DFT results

A Ta(W) center in WTi2SiC4 (P3m1) (1 out of 4) was studied in optB86b-vdW, where its mean density of states in a window of roughly ±0.4 eV centred on EF equals 0.281 states/eV per atom.